First-principles data

| crystal | case | theory | remark | segregation energy from a substitutional site in bulk RhAl (negative if bound) [eV] |
|---|---|---|---|---|
| Σ5 (310)[001] symmetric tilt coincidence-site-lattice boundary in CsCl-type RhAl with Zn occupying the Al site | Al substitutional site, 1.9 Å off the boundary plane, 1 solute/0.84 nm² | r2SCAN meta-GGA | not checked against measurements | 0.22 |